When a P-for-Si substitution neighboring interstitial O in quartz (silica) (P3₂21) (charge 0, spin 1/2, about C2 symmetry, nucleus: Si with 4 O at 1.61 to 1.62 Å, 3.2 Å from the atom with the most spin, mean of 2 alike) is calculated with PBEsol on HSE06 geometries (remark: the isotropic part lacks core polarization), the ²⁹Si isotropic hyperfine coupling constant is 4.96 MHz and the ²⁹Si anisotropic HFCC A_aniso (A∥ = A_iso + 2A_aniso) is -0.54 MHz.

We ran LC-ωPBE-D3(BJ)/SMD//B3LYP-D4 on the Ti-O bond-breaking step in the wet etch of Ti(OH)₃-OSi(OH)₃ (cluster model of Ti silicate) by aqueous HF with H₃O⁺ (1 M pre-complexed etchant, +3 explicit H2O, new metal-ligand bond forms first) (remark: this method missed its lab check; in ωB97M-V/SMD it lies below a neighboring minimum, so is no barrier from that side; includes the metal's uptake of water; the metal may hold too few waters; forms with a further bridge, which can be much lower, were left out) and found that its free energy of TS1 (Ti–F formation with H transfer) relative to the isolated reactants at 25 °C is -4.6 kJ/mol.

We ran r2SCAN+rVV10 on a free-standing (10-10) film of 6 cation layers cut from wurtzite (P63mc) AlN (3×2 cell, bare) (remark: not checked against measurements) and found that its γ_surf (mean of both faces) is 2.6 J/m², its ΔE vs. bulk WZ (P63mc) is 423.8 meV per cation and its absolute difference in E_vac between the top and bottom surfaces is 0.00 eV.

We ran ωB97M-V/SMD//B3LYP-D4 with no outer waters and a literature proton hydration energy on the aqueous equilibrium [Pt(OH)3(H2O)3]⁺ ⇌ [Pt(OH)4(H2O)2] + H⁺ (remark: this method missed its lab check; the method's mean absolute error on like measurements is 4.1 log units) and found that its pKa value at 25 °C is 0.3 and its standard Gibbs free energy of reaction at 25 °C is 1.5 kJ/mol.